Computed values

rev-vdW-DF2 predicts that Ru_4 on the α-cristobalite SiO<sub>2</sub>(101) surface, surface Cl concentration 4.9 nm⁻² (most stable configuration found, no reaction with the surface) (remark: the same calculation in r2SCAN+rVV10 missed its lab check; may include a change of the surface itself; rests on an intact structure that is metastable against reacting with the surface) has a −E<sub>form</sub> per atom of the adsorbed cluster, relative to isolated adatoms (positive = stable) of 2.35 eV, a single-atom removal energy, referenced to an isolated adatom on the surface of 4.02 eV, a per-atom energy with the bulk metal as zero of 3.70 eV, an E<sub>b</sub> = (E<sub>slab</sub> + n E<sub>atom</sub> − E<sub>cluster</sub>/slab)/n of 3.46 eV and a binding energy relative to separate adsorbed clusters of 2 and 2 atoms (positive if bound) of 5.02 eV.